Simulation summary

O interstitial in an Ru(0001)/amorphous Al2O3/Ru(0001) stack, interface 1, 3.5 Å on the electrode side, density per area 10.5×10¹³ cm⁻²
functional: LAK
remark: one site in one model; only its sign was checked against measurements
electron barrier shift (positive for an increase in effective work function): -0.02 eV

extra H atom at an interstitial site in an m-HfO2(010) stack between TiN(001) electrodes, O-enriched by 3.7 per nm², N = 9.4×10¹³ cm⁻², 2.2 Å from the electrode's outermost plane at interface 1
functional: LAK
remark: one site in one model; only its sign was checked against measurements
electron barrier shift (positive for an increase in effective work function): 0.02 eV

C on O's site in a stack of amorphous HfO2 and amorphous SiO2 between TiN(001) electrodes with 1.7 more O per nm², 2.1 Å from the electrode surface plane at interface 1 (a-HfO2), coordinated by 2 Hf + 1 Ti, 8.6×10¹³ cm⁻²
functional: LAK
remark: one site in one model; includes a wider rearrangement of the stack; only its sign was checked against measurements
electron barrier shift (positive for an increase in effective work function): 0.00 eV

interstitial O in a TaN(001)/a-Al2O3/TaN(001) stack, interface 1, 2.9 Å on the electrode side, density per area 8.0×10¹³ cm⁻²
functional: HSE06
remark: one site in one model; the defect moves or rebonds away from this site; includes a wider rearrangement of the stack; another form of the defect shifts it differently; only its sign was checked against measurements
electron barrier shift (positive for an increase in effective work function): 0.33 eV

C on N's site in a stack of orthorhombic Hf0.5Zr0.5O2 between TiN(111) electrodes with 5.6 more O per nm², 1.1 Å inside the electrode from interface 1, at a site bonded to 6 Ti, 6.3×10¹³ per cm²
functional: GGA-PBEsol
remark: one site in one model; the oxide holds a little charge at the Fermi level; only its sign was checked against measurements
electron barrier shift (positive for an increase in effective work function): 0.00 eV

F on O's site in a stack of amorphous SiO2 between Mo(110) electrodes with 1.8 more O per nm², 3.2 Å from the electrode's outer plane at interface 1, in the amorphous SiO2, at a site bonded to 2 Mo + 1 Si, 8.9×10¹³ per cm²
functional: GGA-PBEsol
remark: one site in one model; the defect moves or rebonds away from this site; includes another atom's leaving its site; includes a wider rearrangement of the stack; only its sign was checked against measurements
electron barrier shift (positive for an increase in effective work function): 0.27 eV

oxygen vacancy in an O-excess (5.6 nm⁻²) stack of monoclinic HfO2(010) between Mo(110) electrodes, 1.7 Å from the outermost electrode layer at interface 2, site with 2 Hf + 2 Mo nearest neighbours, areal density 9.4×10¹³ cm⁻²
functional: r²SCAN
remark: one site in one model; only its sign was checked against measurements
electron barrier shift (positive for an increase in effective work function): -0.06 eV

N interstitial in a stack of monoclinic HfO2(010) between two Pt(111) electrodes, N = 9.4×10¹³ cm⁻², 1.2 Å from the electrode's outermost plane at interface 1
functional: HSE06
remark: one site in one model; run without spin; only its sign was checked against measurements
electron barrier shift (positive for an increase in effective work function): 0.05 eV

O on N's site in a stack of monoclinic HfO2(001) between TaN(001) electrodes, electrode side of interface 1, 4.3 Å from the interface, 6 Ta neighbours, 7.5×10¹³ /cm²
functional: LAK
remark: one site in one model; includes a wider rearrangement of the stack; only its sign was checked against measurements
electron barrier shift (positive for an increase in effective work function): -0.02 eV

C_i in the Ru(0001)/a-SiO2/Ru(0001) stack with 1.1 excess O per nm², N = 10.5×10¹³ cm⁻², 1.0 Å from the electrode's outermost plane at interface 1
functional: r²SCAN
remark: one site in one model; only its sign was checked against measurements
electron barrier shift (positive for an increase in effective work function): 0.09 eV

oxygen interstitial in an amorphous ZrO2 capacitor stack with TiN(001) electrodes and 5.2 additional O atoms per nm², N = 8.6×10¹³ cm⁻², 1.7 Å from the electrode's outermost plane at interface 2
functional: r²SCAN
remark: one site in one model; includes a wider rearrangement of the stack; only its sign was checked against measurements
electron barrier shift (positive for an increase in effective work function): 0.19 eV

an O vacancy in a stack of monoclinic HfO2(001) between Ti3AlC(001) electrodes, 2.0 Å from the electrode's outer plane at interface 1, at a site bonded to 2 Hf + 1 Ti, 7.5×10¹³ per cm²
functional: LAK
remark: one site in one model; only its sign was checked against measurements
electron barrier shift (positive for an increase in effective work function): 0.18 eV

F-substituted O site in an a-Ta2O5 stack with TiN(001) electrodes on both sides and 5.2 more O per square nanometre, 2.0 Å from the outermost electrode layer at interface 1, site with 1 Ta + 1 Ti nearest neighbours, areal density 8.6×10¹³ cm⁻²
functional: HSE06
remark: one site in one model; only its sign was checked against measurements
electron barrier shift (positive for an increase in effective work function): -0.08 eV

V_O in an a-SiO2 stack with W(110) electrodes on both sides and 1.8 excess O/nm², interface 1, a-SiO2 side, 3.9 Å from the electrode's surface plane, site bonded to 2 Si, 8.8×10¹³ /cm²
functional: r²SCAN
remark: one site in one model; only its sign was checked against measurements
electron barrier shift (positive for an increase in effective work function): -0.07 eV

substitutional La at the Si site in an amorphous SiO2 stack between TiN(001) electrodes with 1.7 extra O/nm², 2.9 Å from the outermost electrode layer at interface 1, site with 1 N + 3 O nearest neighbours, areal density 8.6×10¹³ cm⁻²
functional: LAK
remark: one site in one model; the defect moves or rebonds away from this site; another form of the defect shifts it differently; only its sign was checked against measurements
electron barrier shift (positive for an increase in effective work function): -0.32 eV

interstitial O in a stack of amorphous Al2O3 between Pt(111) electrodes, 3.9 Å inside the electrode from interface 1, 9.9×10¹³ per cm²
functional: GGA-PBEsol
remark: one site in one model; includes a wider rearrangement of the stack; another form of the defect shifts it differently; only its sign was checked against measurements
electron barrier shift (positive for an increase in effective work function): 0.09 eV

V_O in a TaC(001)/m-HfO2(001)/TaC(001) stack, 2.1 Å from the outermost electrode layer at interface 1, site with 2 Hf + 1 Ta nearest neighbours, areal density 7.5×10¹³ cm⁻²
functional: r²SCAN
remark: one site in one model; includes another atom's leaving its site; only its sign was checked against measurements
electron barrier shift (positive for an increase in effective work function): -0.02 eV

O on N's site in a stack of amorphous Al2O3 between TiN(001) electrodes, in the electrode's outer plane at interface 1, at a site bonded to 1 Al + 5 Ti, 8.6×10¹³ per cm²
functional: LAK
remark: one site in one model; includes a wider rearrangement of the stack; only its sign was checked against measurements
electron barrier shift (positive for an increase in effective work function): -0.05 eV

interstitial B in a stack of amorphous Al2O3 between Mo(110) electrodes, 1.6 Å from the electrode's outer plane at interface 1, 8.9×10¹³ per cm²
functional: GGA-PBEsol
remark: one site in one model; includes a wider rearrangement of the stack; another form of the defect shifts it differently; only its sign was checked against measurements
electron barrier shift (positive for an increase in effective work function): -0.15 eV

Al on Ru's site in a stack of amorphous HfO2 between Ru(0001) electrodes, in the electrode's outer plane at interface 1, at a site bonded to 1 Hf + 9 Ru, 10.5×10¹³ per cm²
functional: GGA-PBEsol
remark: one site in one model; only its sign was checked against measurements
electron barrier shift (positive for an increase in effective work function): -0.06 eV

H-substituted O site in an a-SiO2 stack with TaN(001) electrodes on both sides and 4.0 more O per square nanometre, 2.6 Å from the outermost electrode layer at interface 1, site with 1 Si + 1 Ta nearest neighbours, areal density 8.0×10¹³ cm⁻²
functional: r²SCAN
remark: one site in one model; only its sign was checked against measurements
electron barrier shift (positive for an increase in effective work function): -0.22 eV